Simulation summary

According to r²SCAN, B2NP (space group Pmn21) (12 GPa) has a maximum distance from N to its first-shell neighbors of 1.689 Å and a change in cell volume of -4.709 %.
At the r2SCAN-L level, SnSi3 (space group Cm) ((001) plane strained biaxially by +3%) shows a volume of 24.2 Å³/atom.
At the AM05 level, In2Al2N3P (space group Cm) (under uniaxial strain of +1.5% in the [001] direction) shows a volume of 15.2 Å³/atom.
At the rev-vdW-DF2 level, MgZn3O4 (space group Amm2) shows a volume of 12.7 Å³/atom.
According to OFR2, Pd3WS3Se2 (space group Cm) has a calculated bandgap of 0.00 eV.
According to LDA, VCr3B2 (space group Fmm2) (under uniaxial strain of +1.6% in the [001] direction) has a volume of 9.2 Å³/atom.
According to HSE, HfNbBN (space group R3m) has an electronic DOS in a window of about ±0.2 eV centered on the Fermi energy of 0.299 states/eV per atom and a Fermi velocity averaged over the Fermi surface of 6.815 10⁵ m/s.
At the PET-OMAD-S (machine-learned potential) level, AlSe (space group R-3m) (remark: doubtful: it includes the strain energy of another functional's geometry) shows an E_f of -0.66 eV atom⁻¹.
At the PET-MAD-S 1.6 (machine-learned potential) level, LuPdSi (space group P63/mmc) shows a volume of 18.1 Å³/atom.
At the r²SCAN level, SrBiBO4 (space group C2/m) (remark: without LO-TO splitting) shows an ω_max(Γ) of 1320 cm^-1.
At the HSE level, La2InCd (space group P4/mmm) shows a lowest optical phonon frequency at Γ (imaginary shown as negative) of 76.64 cm^-1.
At the GGA-PBEsol level, In3GaP3As (space group Cm) (+2.4% (001) biaxial strain, out-of-plane dimension fixed) (remark: doubtful: the gap is so narrow that the bands may be crossed or inverted) shows a calculated direct gap E_g,dir of 0.097 eV.
According to GGA-PBEsol, Ru5Ni (space group P-6m2) (+2.4% uniaxial strain along [1-100]) has a lowest optical phonon frequency at Γ (imaginary shown as negative) of 82.85 cm^-1.
According to r²SCAN, CaInAlGe2 (space group P3m1) (on the lattice of SrInAlGe2) has a mean nearest-neighbor separation of 2.765 Å and an avg. NN distance at the Ca site (6 neighbors) of 3.178 Å.
At the rev-vdW-DF2 level, lithium niobate-type ZnGeO3 shows an E_f of -1.68 eV atom⁻¹.
According to PET-OMAD-S (machine-learned potential), LaZnSi (space group P-6m2) (+3% (0001) biaxial strain, out-of-plane dimension fixed) has an energy difference ΔE with respect to the unstrained lattice of 22.21 meV/atom and an average of the two in-plane principal stresses (tension taken as positive) of 5.133 GPa.
At the GGA-PBEsol level, K5AgO2Te (space group P4/mmm) shows a m_h* (harmonic average over directions) of 1.796 m0, a G_VRH of 11.22 GPa, an E_Hill of 29.13 GPa, an elastic stiffness constant C11 of 43.73 GPa, an elastic stiffness constant C12 of 8.75 GPa and an elastic stiffness constant C13 of 15.26 GPa.
According to r²SCAN, AgHg2GaTe4 (space group I-42m) has an E_f of -0.27 eV atom⁻¹.
According to r²SCAN, PbSi3O8 (space group P2/m) has a Debye temperature from elastic constants of 753.1 K.
In the lab, unstrained PbTiO3 (P4mm) shows an electronic permittivity of 7 (300 K) and a refractive index of 2.6977 (at 589 nm). At the GGA-PBEsol level, PbTiO3 (space group P21/m) (+3% (100) biaxial strain, out-of-plane dimension fixed) shows a lowest optical phonon frequency at Γ (imaginary shown as negative) of 36.29 cm^-1, an average ε_∞ of 5.207 and a static refractive index n(0) averaged over directions of 2.282.
At the SevenNet-0 (machine-learned potential) level, Zr3BN (space group R32) (remark: without LO-TO splitting) shows an ω_max(Γ) of 688 cm^-1.
According to r²SCAN, Sc6ZnGeN8 (space group P-42m) has a calculated direct gap E_g,dir of 2.273 eV.
At the DD-PBE0 level, Bi5SbWO12 (space group P1) ((010) plane strained biaxially by +3%) shows a calculated direct gap E_g,dir of 3.706 eV.
According to PET-OMat-S (machine-learned potential), Ta2Nb2AsP3 (space group Cm) has a G_VRH of 104.8 GPa, an E_Hill of 265.5 GPa, a maximum phonon frequency at Γ (simulation cell) of 390.8 cm^-1, a mixing enthalpy with respect to Cm Nb4AsP3 and Cm Ta4AsP3 of 2.293 meV/atom, a Hill-averaged Poisson ratio of 0.266 and a polycrystalline longitudinal sound velocity of 6.035 km s⁻¹.
According to HSE12s, Zr2TiSn (space group P4/mmm) has a calculated bandgap of 0.00 eV.
At the WC+SOC level, Sc2Te (space group P4/nmm) shows an electronic DOS in a window of about ±0.2 eV centered on the Fermi energy of 0.974 states/eV per atom.
At the HSE level, RbNaZnS2 (space group C2/c) shows a m_e* of 0.28 m0.
At the HSEsol level, Ta2RuN (space group P-6m2) (remark: without LO-TO splitting) shows an ω_max(Γ) of 558 cm^-1.
At the r²SCAN level, MgY2Ag (space group Fm-3m) shows a volume of 25.6 Å³/atom.
According to HSE, Au2CrO2 (space group P-3m1) ((0001) plane strained biaxially by -1%) has a spin polarization ratio near the Fermi energy of 77.86 %, a maximum local spin moment of 2.564 Bohr magnetons, an energy difference ΔE with respect to the unstrained lattice of 2.471 meV/atom and an average of the two in-plane principal stresses (tension taken as positive) of -2.993 GPa.
At the MACE-MPA-0 (machine-learned potential) level, La2PtCu (space group Amm2) ((100) plane strained biaxially by -3.6%) shows a volume of 24.7 Å³/atom.
According to GGA-PBEsol, Pd2CuSn2 (space group C2/m) has an electronic DOS in a window of about ±0.4 eV centered on the Fermi energy of 0.289 states/eV per atom and a maximum phonon frequency at Γ (simulation cell) of 189.2 cm^-1.